Formula & Space group & Functional & Result \\
\hline
monoclinic Ag7Zn3 & C2/m & DFT-r2SCAN & CIELAB lightness L* 92; a* value 5; b* coordinate in CIELAB colour space 11; C* value in CIELAB color space 12 \\
orthorhombic CaYNi2In4 & Amm2 & DFT-r2SCAN & modulus of elasticity in shear 40.0 GPa; E-modulus 102 GPa; Poisson's ratio (μ) 0.28; ρ 7.00 g/cm3; bulk modulus under hydrostatic loading 75.8 GPa; universal anisotropy factor A_U 0.63 \\
orthorhombic Ba4CoTi2O10 & Cmce & DFT-HSE06 & computed minimum direct band gap 3.22 eV \\
orthorhombic Mg2Ni2Zn & Immm & DFT-r2SCAN & spectral reflectance R(λ) at 450 nm 49 %; spectral reflectance R(λ) at 550 nm 59 %; spectral reflectance R(λ) at 633 nm 61 %; spectral reflectance R(λ) at 650 nm 62 % \\
tetragonal BeMnSe2 & I-42d & DFT-r2SCAN & shortest Be–Se distance 2.25 Å; shortest Mn–Se distance 2.52 Å \\
Heusler TmPd2In & - & DFT-r2SCAN & ε″ (interband, 3 eV) 4.8; ε″ (interband, 5 eV) 8.4 \\
monoclinic ferric selenate & P21/c & r²SCAN+U shifted to the HSE06 gap & static index of refraction (electronic only) 1.87; optical dielectric constant 3.49; n at 589 nm 1.92; long-wavelength Δn 0.004; Δn(589 nm) 0.006; Abbe number (ν_d) 20 \\
CaNi4Sn2 & I4/mcm & DFT-r2SCAN & Ca 3d projected DOS at the Fermi level (states/eV per Ca atom) 0.28; Ni 3d projected DOS at the Fermi level (states/eV per Ni atom) 0.61; Sn 5s projected DOS at the Fermi level (states/eV per Sn atom) 0.050; Sn 5p projected DOS at the Fermi level (states/eV per Sn atom) 0.39 \\
Ti3CrNi12 & P4/mmm & DFT-r2SCAN & ρ 8.26 g/cm3 \\
tetragonal FePt6Zn & P4/mmm & DFT-r2SCAN & bulk modulus K 241 GPa \\
monoclinic Na2WMoO6 & P21/c & r²SCAN+U & density-of-states mass of conduction electrons 1.2 m₀; effective density of states for electrons at T = 300 K 3.4e+19 cm^-3; spacing of the two lowest conduction bands in the spin channel of the CBM 0.33 eV; hole effective mass m_p* 2.5 m₀; valence band DOS mass 3.1 m₀; N_v at 300 K 1.4e+20 cm^-3 \\
rhombohedral AgAsP2Se6 & R-3 & r²SCAN+rVV10 & energy separation between the two highest valence bands 0.04 eV \\
cubic Ba3Zn5In2O11 & F-43m & r²SCAN shifted to the HSE06 gap & static index of refraction (electronic only) 1.95; optical dielectric constant 3.81; n at 589 nm 2.00; Abbe number (ν_d) 25; direct absorption edge (α = 1 μm⁻¹) 3.42 eV; computed E_onset − E_g 0.02 eV \\
monoclinic La3AuIn3 & C2/m & DFT-r2SCAN & formation energy -0.71 eV/atom \\
Fe6O5F7 & P1 & r²SCAN+U & magnetic polarization J 0.058 T \\
orthorhombic germyl chloride & Cmc21 & r²SCAN+rVV10 & mean Bader atomic volume of germanium 15.0 Å³; mean Bader atomic volume of hydrogen 10.1 Å³; mean Bader atomic volume of chlorine 32.7 Å³ \\